{"formula": "K3In4Bi4", "sg": "C2/m", "case": "(20-3) surface", "xc": "r2SCAN+rVV10", "remark": "perhaps lowered by a distortion", "surface energy [J m-2]": 0.38}
{"formula": "spinel silver orthomolybdate", "case": "(100) face", "xc": "DFT (r2SCAN)", "ionization potential [eV]": 6.30}